Computed values

- Sb2SeS2 (R-3m): r2SCAN+D4 B_0 34 GPa
- TaPt (P4/mmm): DFT (r2SCAN) B_0 267 GPa
- CsIr2Ge2 (I4/mmm): DFT (r2SCAN) B_0 43 GPa
- NiGa2 (Im-3m): DFT (r2SCAN) B_0 122 GPa
- CdZnGe2O6 (R-3): DFT (r2SCAN) B_0 183 GPa
- Sr4SiP4 (P-43n): r2SCAN+rVV10 B_0 54 GPa
- NbOsSb (Pnma): DFT (r2SCAN) B_0 168 GPa
- Tc3C2 (Cmcm): DFT (r2SCAN) B_0 288 GPa
- KSc2O2N (P-3m1): r2SCAN+rVV10 B_0 137 GPa
- Co2Ni5In (I4/mmm): DFT (r2SCAN) B_0 188 GPa
- Nb3WIr2Pt6 (Amm2): DFT (r2SCAN) B_0 286 GPa
- HfF3 (Pnma): DFT (r2SCAN) B_0 109 GPa
- Y8C3 (R-3m): r2SCAN+D4 B_0 56 GPa
- Cr4V16AsTe15 (Pm): DFT (r2SCAN) B_0 48 GPa
- Lu2Be2SiO7 (P-421m): DFT (r2SCAN) B_0 178 GPa
- Sc6As5Se (P-6m2): DFT (r2SCAN) B_0 90 GPa
- lithium fluoride: DFT (r2SCAN) B_0 78 GPa; vs expt.: bulk modulus = 67.1 GPa (rocksalt, 293 K)
- Mg3Mn2Ti5N10 (Cm): DFT (r2SCAN) B_0 232 GPa
- Lu2BeO4 (Pnma): DFT (r2SCAN) B_0 135 GPa
- lithium zirconium nitride (P-3m1): r2SCAN+D4 B_0 146 GPa
- YB (R-3m): r2SCAN+D4 B_0 84 GPa
- MgAl2V3O8 (R-3m): DFT (r2SCAN) B_0 209 GPa
- Al20AsN19 (Pm): DFT (r2SCAN) B_0 197 GPa
- Sn3Se2S (Pnma): r2SCAN+rVV10 B_0 31 GPa
- rubidium hexaiodoplatinate(IV) (Fm-3m): DFT (r2SCAN) B_0 12 GPa
- Zn8Ti12N9 (P-3): DFT (r2SCAN) B_0 152 GPa
- Ba8Cu4(AsO4)7(PO4) (Pm): r2SCAN+U B_0 60 GPa
- KRh4Ga2Bi2 (P4/mmm): DFT (r2SCAN) B_0 51 GPa
- Cs6Sc8O15 (C2/m): r2SCAN+rVV10 B_0 71 GPa
- HfPd2Zn (I4/mmm): DFT (r2SCAN) B_0 169 GPa
- TiSi2N4 (P63/mmc): DFT (r2SCAN) B_0 103 GPa
- W14Os3Ir15 (Pm): DFT (r2SCAN) B_0 366 GPa